Calculated properties

We ran r2SCAN+rVV10 on a gain peak (mostly the antisymmetric C-H stretch of CH3 bonded to N) in the infrared difference spectrum (after less before, reacting groups only, field normal to the surface, 20 cm-1 line width) of the step O-SiMe3* + Sn(NMe2)4 → O-Sn(NMe2)3* + SiMe3(NMe2) (earlier: SiMe3(NMe2) binds at O-H and loses NMe2 as HNMe2) on hydroxylated (101) face of α-cristobalite SiO<sub>2</sub> with 4.9 OH nm⁻² present as single silanols (cell area 1.6 nm²) (remark: not checked against measurements; the product may have lower forms) and found that its ΔI<sub>IR</sub> gained per cell (equal-height single line) is 17 km/mol.
We ran r2SCAN+rVV10 on a gain peak (mostly the symmetric N-H stretch of NH2 bonded to Ge) in the infrared difference spectrum (after less before, reacting groups only, field normal to the surface, 20 cm-1 line width) of the step NH3(g) → NH2* + H* (at neighbouring atoms of two dimers in one row (bare Ge and bare Ge)) on bare Si(001)-2×1 (cell area 2.4 nm²) (remark: not checked against measurements; the product may have lower forms) and found that its ΔI<sub>IR</sub> gained per cell (equal-height single line) is 2.3 km/mol.
We ran r2SCAN+rVV10 on a gain peak (mostly the S-O stretch of O bonded to S) in the infrared difference spectrum (after less before, reacting groups only, field normal to the surface, 20 cm-1 line width) of the step OH* + MeSO3H → O3SMe* + H2O on hydroxylated monoclinic HfO2(-111), with 2.3 terminal OH and 2.3 bridging OH per nm² (1.3 nm² cell) (remark: not checked against measurements; the product may have lower forms) and found that its ΔI<sub>IR</sub> gained per cell (equal-height single line) is 30 km/mol.
When a gain peak (mostly the antisymmetric deformation of CH3 bonded to N; the lower in wavenumber of 2 such) in the infrared difference spectrum (after less before, reacting groups only, field normal to the surface, 20 cm-1 line width) of the step Hf(NMe2)4 → Hf(NMe2)3* + NMe2* on pristine Ir(111) slab (cell area 1.0 nm²) is calculated with r2SCAN+rVV10 (remark: not checked against measurements; the product may have lower forms), the ΔI<sub>IR</sub> gained per cell (equal-height single line) is 1.5 km/mol.